Calculated properties

SrMnIrP2 (space group No. 119) / DFT-PBEsol / heat of formation -0.9 eV atom⁻¹
Ag2CdGeSe3Te(010) surface (space group No. 8), 4.2 Å thick film / HISS / theoretical direct gap Eg,dir 2.833 eV